First-principles data

Calculations on Ge1 Ni2 Pd2 Si1 (P4mm) (1 + 1 superlattice) with MS2 (remark: doubtful: it includes the strain energy of another functional's geometry) yield a ΔHf of -0.33 eV atom⁻¹.
Calculations on Hf1 N4 Ti2 Zr1 (P2/m) with LDA (remark: doubtful: it includes the strain energy of another functional's geometry) yield a ΔHf of -2.11 eV atom⁻¹.
With PBEsol, we obtain for Al1 Cu1 Pd2 (P4/mmm) (1 + 1 superlattice) a ΔHf of -0.64 eV atom⁻¹.
With HSE06, we obtain for Co1 Mn1 Si1 (Pnma) (remark: doubtful) a ΔHf of -0.35 eV atom⁻¹.
With LDA, we obtain for As1 H1 In1 Rb1 (P63mc) (remark: doubtful: it includes the strain energy of another functional's geometry) a ΔHf of -0.37 eV atom⁻¹.
With rev-vdW-DF2, we obtain for Ba1 Ca2 In2 Zn2 (R-3m) (remark: doubtful: it includes the strain energy of another functional's geometry) a ΔHf of -0.36 eV atom⁻¹.
With HSE06, we obtain for Ge1 Ti3 (Pm-3n) (remark: doubtful: it includes the strain energy of another functional's geometry) a ΔHf of -0.41 eV atom⁻¹.
With HSE06, we obtain for B1 Pt2 (P63/mmc) (remark: doubtful: it includes the strain energy of another functional's geometry) a ΔHf of -0.27 eV atom⁻¹.
Calculations on A15 trichromium silicide with PBEsol yield a ΔHf of -0.40 eV atom⁻¹. Experiment gives it a formation enthalpy of -30 kcal/mol, or -0.325 eV/atom (298 K).
With RPA@r²SCAN, we obtain for C1 Nb1 Ti1 (P-3m1) (2 + 2 superlattice) a ΔHf of -0.61 eV atom⁻¹.
With PET-OMat-S (machine-learned potential), we obtain for δ-Pd2Al3 (P-3m1) a ΔHf of -0.78 eV atom⁻¹.
Calculations on Hf1 N2 Ti1 W4 (P4mm) (1 + 1 superlattice) with rev-vdW-DF2 (remark: doubtful: it includes the strain energy of another functional's geometry) yield a ΔHf of -0.86 eV atom⁻¹.
Calculations on Mn1 Ni3 Pd4 (I4/mmm) with PET-OMat-S (machine-learned potential) yield a ΔHf of -0.08 eV atom⁻¹.
With PBEsol, we obtain for La1 O8 Ta2 Y1 (P2/c) (2 + 2 superlattice) a ΔHf of -3.33 eV atom⁻¹.
With r2SCAN, we obtain for Al1 Cu2 Ga1 O4 (P-6m2) (2 + 2 superlattice) a ΔHf of -1.89 eV atom⁻¹.
Calculations on Ba1 Se4 Sr1 Te2 (P-4) (1 + 1 superlattice) with HSE06 yield a ΔHf of -1.13 eV atom⁻¹.